{"formula": "CsKCl2", "sg": "R-3m", "case": "on the lattice of CsAgCl2", "xc": "HSE06", "calculated band gap [eV]": 4.2}
{"formula": "SrTa2SO5", "sg": "Cm", "xc": "HSE06", "calculated band gap [eV]": 4.6}
{"formula": "TaSi2C3", "sg": "P3m1", "case": "+2% uniaxial strain along [0001]", "xc": "N12", "density of states within about 0.2 eV of the Fermi level [states/eV per atom]": 0.436, "energy relative to the unstrained cell [meV/atom]": 5.611, "uniaxial stress, positive in tension [GPa]": 7.950}
{"formula": "VSi2C3", "sg": "P3m1", "xc": "PBEsol", "transverse speed of sound in a polycrystal [km/s]": 5.570, "elastic Debye temperature [K]": 838.6}
{"formula": "TaMo5", "sg": "P2/m", "case": "+1% uniaxial strain along [100]", "xc": "r²SCAN", "longest distance from Ta to its first shell of neighbours [Å]": 2.775, "mean transverse strain [%]": -0.316}
{"formula": "NiAgGaAl", "sg": "F-43m", "xc": "PBEsol", "density of states within about 0.2 eV of the Fermi level [states/eV per atom]": 0.256, "mean Fermi velocity [10⁵ m/s]": 10.06, "shear modulus (Hill average) [GPa]": 24.69, "Young's modulus (Hill average) [GPa]": 69.81, "elastic constant C11 [GPa]": 144.4, "elastic constant C12 [GPa]": 129.6}
{"formula": "NbRuAs", "sg": "F-43m", "xc": "r²SCAN", "volume [Å³ per atom]": 17}
{"formula": "MoN", "sg": "P63/mmc", "case": "-0.75% uniaxial strain along [0001]", "xc": "r²SCAN", "density of states within about 0.2 eV of the Fermi level [states/eV per atom]": 0.356, "energy relative to the unstrained cell [meV/atom]": 1.231, "uniaxial stress, positive in tension [GPa]": -5.249}
{"formula": "Sr4Rh4PbSi3", "sg": "I4mm", "xc": "LDA", "density of states within about 0.4 eV of the Fermi level [states/eV per atom]": 0.556}
{"formula": "K2NaAgF6", "sg": "Fm-3m", "case": "on the lattice of K2NaCuF6", "xc": "r²SCAN", "remark": "doubtful: a missing or small moment may come from starting with too little spin, or none", "density of states within about 0.2 eV of the Fermi level [states/eV per atom]": 0.880}
{"formula": "YCuZn5", "sg": "P4/mmm", "xc": "LDA", "density of states within about 0.2 eV of the Fermi level [states/eV per atom]": 0.515}
{"formula": "Ti2W3CN4", "sg": "P3m1", "xc": "PBEsol", "remark": "without LO-TO splitting", "top optical phonon [cm⁻¹]": 721}
{"formula": "4Hb-TaS2", "case": "+1% biaxial strain in the (0001) plane", "xc": "HSEsol", "density of states within about 0.4 eV of the Fermi level [states/eV per atom]": 0.446}
{"formula": "CuPt-ordered Ga2PAs", "xc": "PBEsol", "shear modulus (Hill average) [GPa]": 47.92, "Young's modulus (Hill average) [GPa]": 118.9, "elastic constant C11 [GPa]": 148.3, "elastic constant C12 [GPa]": 44.67, "elastic constant C13 [GPa]": 35.71}
{"formula": "YRhPO", "sg": "P4/nmm", "xc": "PBEsol+DMFT", "calculated band gap [eV]": 0.0}
{"formula": "Co2HfSi2", "sg": "I4/mmm", "case": "+0.75% biaxial strain in the (100) plane", "xc": "TM", "volume [Å³ per atom]": 13}
{"formula": "In8P4As3Sb", "sg": "P3m1", "xc": "HISS+SOC", "volume [Å³ per atom]": 27}
{"formula": "In4GaP4As", "sg": "Imm2", "xc": "r²SCAN", "mean electron mass [electron masses]": 0.07}
{"formula": "ZrIr2In", "sg": "I4/mmm", "xc": "LDA", "calculated band gap [eV]": 0.0}
{"formula": "WAu", "sg": "Cmme", "xc": "HSE06", "volume [Å³ per atom]": 17}
{"formula": "ZrNbV4", "sg": "F-43m", "xc": "HSE06", "calculated band gap [eV]": 0.0}
{"formula": "MgBi2HfO6", "sg": "R3", "xc": "r²SCAN", "remark": "without LO-TO splitting", "top optical phonon [cm⁻¹]": 696}
{"formula": "TiNiCo4", "sg": "F-43m", "xc": "WC", "remark": "doubtful", "net moment [μB per atom]": 0.9}
{"formula": "Zr3Mo3C4", "sg": "C2", "xc": "r2SCAN+D3(BJ)-ATM", "energy of formation [eV per atom]": -0.5}